Calculated properties

tetragonal NiCu$_{2}$ in I4/mmm, in the NiAu$_{2}$ lattice; GGA-PBEsol (remark: without LO-TO splitting); highest-frequency Γ mode without LO–TO splitting 142 cm⁻¹
Au2Ga2TeSe3 in C2; r2SCANh (remark: doubtful: it includes the strain energy of another functional's geometry); formation energy referenced to the I-42d phases of AuGaTe$_{2}$ and AuGaSe$_{2}$ -3.844 meV atom⁻¹